Li$_2$TaVO$_6$ (No. 146), +3% uniaxial strain along [0001], other dimensions held by optB88-vdW → calculated VBM–CBM gap 2.40 eV
LiInCl$_4$ (No. 166), at 2 GPa by HSE06@PBE → calculated VBM–CBM gap 3.42 eV